DFT results

[DFT-r2SCAN] Fe6 Ge6 Mn1 [#191]: density of states within about 0.4 eV of the Fermi energy = 0.446 states/eV per atom, spin polarization ratio near the Fermi energy = -19.21 %, maximum local spin moment = 4.029 μB
[HSE12s] B1 Pt2 Rh1 [#59], Pt_Rh×, supercell of 32 atoms: density of states within about 0.4 eV of the Fermi energy = 0.458 states/eV per atom
[optB88-vdW] Ge1 Hf3 Si2 Zr3 [#189]: density of states within about 0.4 eV of the Fermi energy = 0.694 states/eV per atom
[DFT-HSE06] Mo1 Ru1 Ta1 Ti1 [#216], Ta_Ti×, supercell of 32 atoms: density of states within about 0.4 eV of the Fermi energy = 0.568 states/eV per atom
[DFT-r2SCAN] FeIr2 [P-3m1], Ru substituting for Fe, 1 in 9: density of states within about 0.4 eV of the Fermi energy = 0.947 states/eV per atom, spin polarization ratio near the Fermi energy = 0.63 %, cell spin magnetic moment = 23.5 μB, maximum local spin moment = 3.065 μB
[HISS] Nb5W2Mo5 [C2/m], neutral Nb vacancy (next to 6 Mo, 6 Nb and 2 W), 36-atom cell: density of states within about 0.4 eV of the Fermi energy = 0.525 states/eV per atom
[DFT-r2SCAN] La2Pt4GeSi3 [P-4m2], neutral La-on-Pt antisite (site 1 of 3), 30-atom cell: density of states within about 0.4 eV of the Fermi energy = 0.427 states/eV per atom
[DFT-HSE06] Ir7 Zn1 [#225] (remark: doubtful): density of states within about 0.4 eV of the Fermi energy = 0.515 states/eV per atom
[r2SCAN-L] B3 Ni7 [#186], V_Ni× (site 3 of 3), supercell of 40 atoms: density of states within about 0.4 eV of the Fermi energy = 0.585 states/eV per atom
[DFT-HSE06] Y2FePt3Ge4 [P-4m2], Pd substituting for Pt (4-fold site), 1 in 12: density of states within about 0.4 eV of the Fermi energy = 0.333 states/eV per atom
[DFT-PBEsol] Co3Si2Ge [P-3m1]: density of states within about 0.4 eV of the Fermi energy = 0.708 states/eV per atom, spin polarization ratio near the Fermi energy = -34.85 %, highest Γ-point phonon frequency of the simulation cell = 315.2 cm-1, maximum local spin moment = 0.554 μB
[r2SCAN+D3(BJ)] U4Re7Si6 [Im-3m]: density of states within about 0.4 eV of the Fermi energy = 0.773 states/eV per atom